SCAN+rVV10 run on Ba2AuO2Br (R-3m), (11-20) surface, 4.3 Å film finished: ionization potential = 3.73 eV
DFT (PBEsol) run on TlI3 (Pnma), (010) surface, 15.5 Å film finished: ionization potential = 5.92 eV
hybrid DFT (HSE06) run on CuBiS2 (Fdd2), (010) surface, 9.7 Å film (remark: doubtful: the cells may differ in a second way, such as a distortion that only some of them made, so their differences needn't come from the stated change) finished: ionization potential = 5.28 eV
HSEsol run on W2MoS4Te2, neutral S vacancy (site 4 of 4) in a sheet, 27-atom cell (remark: doubtful) finished: ionization potential = 4.73 eV
DFT (PBEsol) run on PdAsO4 (I4_1md), (110) surface, 9.2 Å film finished: ionization potential = 7.11 eV
MVS run on CuIrS2 (P2/m), (100) surface, 5.9 Å film finished: ionization potential = 4.17 eV
hybrid DFT (HSE06) run on LaO2 (C2/m), (010) surface, 6.1 Å film finished: ionization potential = 4.31 eV
SG4 run on ordered GeS0.5Te0.5 (Pmc2_1), ultrathin sheet, 2 layers (remark: doubtful) finished: ionization potential = 4.27 eV
hybrid DFT (HSE06) run on CoVO4 (Cmcm), (100) surface, 8.1 Å film finished: ionization potential = 6.93 eV
SCAN+rVV10 run on ordered Hf0.5Zr0.5SnS4 (I-4m2), (100) surface, 4.2 Å film finished: ionization potential = 6.10 eV
DFT (PBEsol) run on YbBr2 (Pnnm), (010) surface, 13.5 Å film (remark: 4f levels left out) finished: ionization potential = 7.38 eV
DFT (LDA) run on ScBiO3 (Pnma), (100) surface, 8.8 Å film finished: ionization potential = 5.92 eV
r2SCAN+D3(BJ) run on AsP3 (Pm), sheet, 1 layer (remark: doubtful) finished: ionization potential = 5.99 eV
DFT (LDA) run on InGaSSe (Pmn21), (100) surface, 9.7 Å film finished: ionization potential = 5.82 eV
DFT (PBEsol) run on ordered W0.5Mo0.5STe, ultrathin sheet (remark: doubtful) finished: ionization potential = 4.45 eV
TPSS run on GeS2 (Fdd2), (010) surface, 15.0 Å film finished: ionization potential = 6.29 eV